First-principles data

| Compound | Case | Method | Remark | Length of the C–H bond [Å] | Bonded C–C distance [Å] | Height along the surface normal, measured from the adsorbate-free slab's topmost heavy atom [Å] |
|---|---|---|---|---|---|---|
| amorphous SiO2 bearing 4.1 fluorine atoms per square nanometer | C atom (bonded to 3 H and C; one of 3 alike) of intact adsorbed (3-aminopropyl)triethoxysilane, 0.69 nm⁻² coverage | r²SCAN+rVV10 | one small patch, and a learned potential made the glass; the surface is metastable, as it has a lower form | 1.09 | 1.51 | 3.2 |